Computed values

Task: estimate the DFT-LDA result for In-site Tl (Tl(In)) (site 2 of 2) in ordered Y3In0.75Al0.25 [No. 123] (1 out of 6).
Answer: density of electronic states g(E) within roughly 0.4 eV on either side of the Fermi level 1.205 states/eV per atom

Task: estimate the r2SCAN meta-GGA result for Ta3VFe4P4 [No. 6].
Answer: density of electronic states g(E) within roughly 0.4 eV on either side of the Fermi level 0.454 states/eV per atom and ΔH_mix relative to VFeP (Pnma) and TaFeP (Pnma) 4.452 meV atom⁻¹